DFT results

[B1WC] In4Bi2Se9 [P-1]: calculated smallest direct gap = 1.788 eV
[AM05] SrS [Pm-3m], at 3 gigapascals: calculated smallest direct gap = 1.777 eV; vs measured: SrS (phase not stated) at ambient pressure: smallest direct gap 4.83 eV (2 K, at X)
[HSE06] BaB2PbO6 [R-3]: calculated smallest direct gap = 4.231 eV, hole effective mass (harmonic mean over directions) = 2.593 m_0
[PBEsol] Pb2HgZn2Te5 [R3m]: calculated smallest direct gap = 0.843 eV